Q: What does r²SCAN give for cubic Hf$_7$Ta (space group Im$\bar{3}$m)?
A: The density of states within about 0.4 eV of the Fermi level is 1.737 states/eV per atom.

Task: estimate the GGA-PBEsol result for Cl substituting for Se in Pd3Se4 (space group I41/amd) (1 in 16).
Answer: density of states within about 0.4 eV of the Fermi level 0.528 states/eV per atom

Q: What does r²SCAN give for the neutral aluminum vacancy (V$_{Al}$) (site 4 of 4) in monoclinic Ni$_3$Al$_8$ (space group C2/m) (33-site supercell)?
A: The density of states within about 0.4 eV of the Fermi level is 0.441 states/eV per atom.

Task: estimate the TM result for a neutral C interstitial in Ba3Pt7Sn2 (space group C2/m) (36-atom cell).
Answer: density of states within about 0.4 eV of the Fermi level 0.399 states/eV per atom

Task: estimate the rev-vdW-DF2 result for an aluminum atom occupying a germanium lattice site (Al$_{Ge}$) in tetragonal Hf$_2$Ge (space group I4/mcm) (1 out of 8).
Answer: density of states within about 0.4 eV of the Fermi level 0.515 states/eV per atom

Task: estimate the HSE12s result for Cd substituting for Al (site 1 of 5) in MgLa2Al7 (space group P-4m2) (1 in 28).
Answer: density of states within about 0.4 eV of the Fermi level 0.390 states/eV per atom

Task: estimate the EV93 result for Br substituting for O (site 1 of 4) in LiYbW2O8 (space group P2/c) (1 in 32).
Answer: density of states within about 0.4 eV of the Fermi level 0.347 states/eV per atom

Q: What does HSE06 give for an aluminum atom occupying an indium lattice site (Al$_{In}$) in tetragonal SrIr$_2$In$_2$ (space group I4/mmm) (1 out of 10)?
A: The density of states within about 0.4 eV of the Fermi level is 0.390 states/eV per atom.

Q: What does r2SCAN+rVV10 give for rhombohedral Ca$_2$Pd$_3$Ag (space group R$\bar{3}$m)?
A: The density of states within about 0.4 eV of the Fermi level is 0.390 states/eV per atom.

Task: estimate the mBEEF result for monoclinic Y$_4$NiRu$_3$Ga (space group Cm).
Answer: density of states within about 0.4 eV of the Fermi level 0.744 states/eV per atom

Task: estimate the HSE12s result for an iron atom occupying a platinum lattice site (Fe$_{Pt}$) (next to 3 Ca, 3 In, 1 La and 4 Pt) in hexagonal CaLaPt$_4$In$_2$ (space group P$\bar{6}$m2) (1 out of 16).
Answer: density of states within about 0.4 eV of the Fermi level 0.384 states/eV per atom, spin polarisation near the Fermi level -3.23 % and largest spin moment on one atom 3.743 μB

Task: estimate the HSE06 result for Zn substituting for Ni in MoPt3Ni3 (space group P63/m) (1 in 12).
Answer: density of states within about 0.4 eV of the Fermi level 0.542 states/eV per atom

Task: estimate the r²SCAN result for monoclinic Pt$_4$Cu$_3$Al (space group C2/m).
Answer: density of states within about 0.4 eV of the Fermi level 0.409 states/eV per atom

Task: estimate the r²SCAN result for UIr2Ge2 (space group I4/mmm) (remark: not the ground state).
Answer: density of states within about 0.4 eV of the Fermi level 0.587 states/eV per atom, spin polarisation near the Fermi level 36.15 % and largest spin moment on one atom 2.362 μB

Q: What does GGA-PBEsol give for rhombohedral silver indium selenide (space group R$\bar{3}$m)?
A: The density of states within about 0.4 eV of the Fermi level is 0.365 states/eV per atom.

Task: estimate the MS-B86bl result for the neutral silver vacancy (V$_{Ag}$) in tetragonal Au$_4$Ag$_4$Sn (space group I4/mmm) (27-site supercell).
Answer: density of states within about 0.4 eV of the Fermi level 0.289 states/eV per atom

Q: What does GGA-PBEsol give for a gallium atom occupying an indium lattice site (Ga$_{In}$) in cubic PtIn$_2$ (space group Fm$\bar{3}$m) (3.85% Ga doping)?
A: The density of states within about 0.4 eV of the Fermi level is 0.378 states/eV per atom.

Q: What does r2SCAN+rVV10 give for trigonal Ba$_3$Fe$_2$InO$_9$ (space group P$\bar{3}$m1)?
A: The density of states within about 0.4 eV of the Fermi level is 0.142 states/eV per atom, the spin polarisation near the Fermi level is 60.18 % and the largest spin moment on one atom is 3.010 μB.

Task: estimate the LDA result for MoSi2-type Ti$_2$Pd.
Answer: density of states within about 0.4 eV of the Fermi level 0.814 states/eV per atom

Task: estimate the r2SCAN+SOC result for a lutetium atom occupying a scandium lattice site (Lu$_{Sc}$) in tetragonal Ca$_2$ScPd$_3$As$_4$ (space group P$\bar{4}$m2) (1 out of 4).
Answer: density of states within about 0.4 eV of the Fermi level 0.365 states/eV per atom

Task: estimate the r2SCAN+D3(BJ)+SOC result for tetragonal Pd$_9$Au$_2$Zn (space group P4/mmm).
Answer: density of states within about 0.4 eV of the Fermi level 0.990 states/eV per atom

Q: What does LDA give for a Pd$_{Pt}$ center in MoPt$_{3}$Ru$_{3}$Ta (space group P-6m2) (1-in-9 replacement)?
A: The density of states within about 0.4 eV of the Fermi level is 0.645 states/eV per atom.

Task: estimate the r²SCAN result for tetragonal Hf$_3$CN$_2$ (space group P4/mmm).
Answer: density of states within about 0.4 eV of the Fermi level 0.239 states/eV per atom

Q: What does HSE06 give for a sodium atom occupying a tantalum lattice site (Na$_{Ta}$) in trigonal tantalum disilicide (space group P3$_2$12) (1 out of 9)?
A: The density of states within about 0.4 eV of the Fermi level is 0.224 states/eV per atom.

Task: estimate the OFR2 result for Zn substituting for Pt in Pt2Al3 (space group P-3m1) (1 in 18).
Answer: density of states within about 0.4 eV of the Fermi level 0.176 states/eV per atom

Q: What does GGA-PBEsol give for Cr substituting for Mn in Mn2Pd4SnSb (space group R-3m) (1 in 8)?
A: The density of states within about 0.4 eV of the Fermi level is 0.486 states/eV per atom, the spin polarisation near the Fermi level is -9.34 %, the net spin moment of the cell is 32.76 μB and the largest spin moment on one atom is 3.956 μB.

Q: What does revTPSS give for Ge substituting for Si (site 3 of 7) in MoSi7C8 (space group P3m1) (14.3% Ge)?
A: The density of states within about 0.4 eV of the Fermi level is 0.121 states/eV per atom.

Task: estimate the MS0 result for neutral aluminum on the platinum site (Al$_{Pt}$) in rhombohedral Sc$_2$Pt$_3$Al (space group R$\bar{3}$m) (24-site supercell).
Answer: density of states within about 0.4 eV of the Fermi level 0.481 states/eV per atom

Q: What does r²SCAN give for neutral V$_{In}$ in C$_{2}$InNb$_{4}$Si (space group P-6m2) (cell size N$_{atoms}$ = 32)?
A: The density of states within about 0.4 eV of the Fermi level is 0.467 states/eV per atom.

Q: What does vdW-DF-cx give for tetragonal Pt$_2$CuAl$_2$ (space group P4/mbm)?
A: The density of states within about 0.4 eV of the Fermi level is 0.250 states/eV per atom.

Q: What does GGA-PBEsol give for a neutral Nb vacancy in Nb2Ni3Si (space group R-3m) (24-atom cell)?
A: The density of states within about 0.4 eV of the Fermi level is 1.024 states/eV per atom.

Q: What does r²SCAN give for YMnRuC2 (space group I-4m2) (remark: doubtful: it relaxed to a cell whose proportions differ from the given one's by over 8%)?
A: The density of states within about 0.4 eV of the Fermi level is 0.413 states/eV per atom, the spin polarisation near the Fermi level is -14.59 % and the largest spin moment on one atom is 2.525 μB.